DFT results

FeAg3F7 (Cmmm), Br substituting for F (2-fold site), 7.14% Br / DFT-PBEsol (remark: not the ground state) / density of states N(E) averaged over approximately EF ± 0.4 eV: 0.443 states/eV per atom / spin polarisation in the vicinity of the Fermi level: 17.58 % / total spin moment ms of the cell: 8.009 Bohr magnetons / maximum atom-resolved spin moment: 3.685 Bohr magnetons
NbMo3S8, neutral Mo monovacancy (V_Mo) (site 3 of 3) in a sheet, 36-atom cell / DFT-HSE06 / density of states N(E) averaged over approximately EF ± 0.4 eV: 0.278 states/eV per atom
Ba2CoTaO6 (Fm-3m), Sn-on-Ta substitution (Sn_Ta), 1 in 4 / DFT-PBEsol / density of states N(E) averaged over approximately EF ± 0.4 eV: 0.448 states/eV per atom / spin polarisation in the vicinity of the Fermi level: -22.35 % / total spin moment ms of the cell: 1.088 Bohr magnetons / maximum atom-resolved spin moment: 0.257 Bohr magnetons
Ti2AlC MAX phase, Pt-on-Al substitution (Pt_Al), 1 in 8 / r2SCAN-L / density of states N(E) averaged over approximately EF ± 0.4 eV: 0.510 states/eV per atom
D019 WCo3 (P63/mmc) / DFT-PBEsol / density of states N(E) averaged over approximately EF ± 0.4 eV: 0.826 states/eV per atom / spin polarisation in the vicinity of the Fermi level: -4.27 % / maximum atom-resolved spin moment: 0.315 Bohr magnetons
ZrRhZnIn (F-43m) / DFT-r2SCAN / density of states N(E) averaged over approximately EF ± 0.4 eV: 0.399 states/eV per atom
CuAl2-type FeGe2, Pb-on-Ge substitution (Pb_Ge), 1 in 16 / DFT-r2SCAN / density of states N(E) averaged over approximately EF ± 0.4 eV: 0.411 states/eV per atom / spin polarisation in the vicinity of the Fermi level: -6.77 % / total spin moment ms of the cell: 14.92 Bohr magnetons / maximum atom-resolved spin moment: 2.188 Bohr magnetons
Ba5Mg4Au4 (P-1), Pb-on-Mg substitution (Pb_Mg), 1 in 8 / DFT-PBEsol / density of states N(E) averaged over approximately EF ± 0.4 eV: 0.683 states/eV per atom